Calculated properties

DFT (r2SCAN) run on WMo [Cmmm], (113) surface finished: surface energy = 3.42 J m-2
DFT (r2SCAN) run on Ba11Mg8Bi14(001) surface [C2/m] finished: surface energy = 0.55 J m-2
DFT (r2SCAN) run on MgHf3N4(201) surface [C2/m] finished: surface energy = 1.71 J m-2
DFT (PBEsol) run on WRh(100) surface [Pmma] finished: surface energy = 2.84 J m-2
r2SCAN+rVV10 run on OsSbTe [P21/c], (11-1) surface finished: surface energy = 1.48 J m-2
r2SCAN+rVV10 run on NiIn4Sn4(001) surface [Cmmm], non-spin-polarized finished: surface energy = 0.61 J m-2
DFT (r2SCAN) run on Hf4AlP [P4/mcc], (310) surface finished: surface energy = 2.25 J m-2
DFT (r2SCAN) run on HfMoC2(20-23) surface [P63/mmc] finished: surface energy = 2.82 J m-2
DFT (r2SCAN) run on Ho2Al3Si2(001) surface [C2/m] finished: surface energy = 1.30 J m-2
r2SCAN+rVV10 run on Cs2SiSe2S(110) surface [C2/m] finished: surface energy = 0.26 J m-2
DFT (r2SCAN) run on alpha-MoB(114) surface finished: surface energy = 3.06 J m-2
DFT (r2SCAN) run on V3N2(11-23) surface [R-3c] finished: surface energy = 2.23 J m-2
DFT (r2SCAN) run on Ba3GeO4(110) surface [Pmn21] (remark: perhaps lowered by a distortion) finished: surface energy = 0.46 J m-2
r2SCAN+rVV10 run on CaNi3 [R-3m], (10-11) surface finished: surface energy = 1.67 J m-2
DFT (r2SCAN) run on Co2Ge(001) surface [Pnma] finished: surface energy = 1.52 J m-2
DFT (r2SCAN) run on HoPt4(151) surface [Cmmm] finished: surface energy = 1.65 J m-2
r2SCAN+rVV10 run on SbSe2(010) surface [Cmc21] finished: surface energy = 0.26 J m-2
DFT (r2SCAN) run on Rb2PaF7(10-1) surface [C2/c] finished: surface energy = 0.23 J m-2
DFT (r2SCAN) run on ordered Mg1.5Zn0.5Au(111) surface [Cmmm] finished: surface energy = 0.98 J m-2
DFT (r2SCAN) run on MgB2C2(010) surface [Pnnm] (remark: may be polar) finished: surface energy = 1.82 J m-2
r2SCAN+rVV10 run on MgScAlO4 [R3m], (11-20) surface finished: surface energy = 1.60 J m-2
r2SCAN+rVV10 run on Cd3ZnSe4 [P-43m], (331) surface finished: surface energy = 0.61 J m-2
DFT (r2SCAN) run on V8N(111) surface [P42/mnm] finished: surface energy = 2.98 J m-2
r2SCAN+rVV10 run on MgHgSn2P4 [I-4], (001) surface finished: surface energy = 0.85 J m-2